| Formula | Space group | Functional | Remark | Result |
|---|---|---|---|---|
| KCsS | No. 129 | GGA-PBEsol | - | hole effective mass m_h* harmonically averaged over directions 1.620 m_e; isotropic shear modulus μ (Hill approximation) 7.68 GPa; polycrystalline Young's modulus (Hill) 20.20 GPa; elastic modulus C11 30.52 GPa; elastic modulus C12 6.58 GPa |
| SnBeLi2Te4 | No. 82 | GGA-PBEsol | - | hole effective mass m_h* harmonically averaged over directions 0.421 m_e; isotropic shear modulus μ (Hill approximation) 12.74 GPa; polycrystalline Young's modulus (Hill) 33.44 GPa; elastic modulus C11 40.81 GPa; elastic modulus C12 20.24 GPa |
| Sc2Sr2O2S3 | No. 12 | GGA-PBEsol | - | hole effective mass m_h* harmonically averaged over directions 0.598 m_e; isotropic shear modulus μ (Hill approximation) 34.06 GPa; polycrystalline Young's modulus (Hill) 85.52 GPa; ν_H 0.255; speed of sound (longitudinal, polycrystalline) 5.231 km/s |
| CdHgZn3Te5 | R3m | r²SCAN-L | - | hole effective mass m_h* harmonically averaged over directions 0.214 m_e |
| FeYB2O6 | No. 148 | r²SCAN | not the ground state | hole effective mass m_h* harmonically averaged over directions 1.604 m_e; largest on-site spin moment 4.137 μB |
| SnSi2Ge3N8 | Pm | HSE | - | hole effective mass m_h* harmonically averaged over directions 1.369 m_e; isotropic shear modulus μ (Hill approximation) 82.61 GPa; polycrystalline Young's modulus (Hill) 218.3 GPa; highest phonon frequency at q = 0 for the cell used in the calculation 1022 cm⁻¹; energy relative to the composition-weighted average of SnSi5N8 and SnGe5N8 in their Pm forms -2.954 meV/atom; ν_H 0.322 |
| LaRa2SbO6 | No. 148 | GGA-PBEsol | doubtful | hole effective mass m_h* harmonically averaged over directions 9.295 m_e |
| CdLi2SiSe3Te | No. 8 | r²SCAN | - | hole effective mass m_h* harmonically averaged over directions 1.012 m_e |
| LiSrN | No. 107 | WC | - | hole effective mass m_h* harmonically averaged over directions 0.723 m_e |
| HfGa2ZnN4 | No. 121 | TASK | doubtful | hole effective mass m_h* harmonically averaged over directions 1.326 m_e |
| AuPSeS | No. 1 | MS-B86bl | doubtful | hole effective mass m_h* harmonically averaged over directions 0.821 m_e |
| ZnPb3S3Te | No. 160 | r²SCAN+rVV10 | - | hole effective mass m_h* harmonically averaged over directions 0.427 m_e |
| AgIn5S4Se4 | P-42m | GGA-PBEsol | doubtful: the gap is so narrow that the bands may be inverted | hole effective mass m_h* harmonically averaged over directions 0.897 m_e |
| AlInSc2N4 | No. 166 | GGA-PBEsol | - | hole effective mass m_h* harmonically averaged over directions 0.633 m_e; isotropic shear modulus μ (Hill approximation) 125.7 GPa; polycrystalline Young's modulus (Hill) 315.1 GPa; elastic modulus C11 410.8 GPa; elastic modulus C12 132.3 GPa |
| ordered InP0.6As0.4 | No. 44 | r²SCAN | - | hole effective mass m_h* harmonically averaged over directions 0.114 m_e |
| Y2LuN3 | No. 44 | AM05 | - | hole effective mass m_h* harmonically averaged over directions 1.511 m_e |
| Hf2SnGeO8 | Cmm2 | r²SCAN | - | hole effective mass m_h* harmonically averaged over directions 1.889 m_e |
| Ba2MgSe2Cl2 | I4/mmm | r²SCAN+rVV10+SOC | - | hole effective mass m_h* harmonically averaged over directions 0.686 m_e |
| YInSc3N5 | No. 160 | r²SCAN | - | hole effective mass m_h* harmonically averaged over directions 0.417 m_e |
| BaSrNI | No. 186 | r²SCAN | doubtful | hole effective mass m_h* harmonically averaged over directions 6.695 m_e |
| LiLa2NbO6 | P21/c | r²SCAN+D3(BJ) | doubtful | hole effective mass m_h* harmonically averaged over directions 2.402 m_e |
| Zn2MgSe3 | No. 31 | r²SCAN | - | hole effective mass m_h* harmonically averaged over directions 0.375 m_e |
| BiZnCsF6 | No. 149 | r²SCAN | doubtful: two programs disagree under PBEsol | hole effective mass m_h* harmonically averaged over directions 6.072 m_e |
| Ga2GeTe | No. 122 | r²SCAN+D3(BJ) | - | hole effective mass m_h* harmonically averaged over directions 0.109 m_e |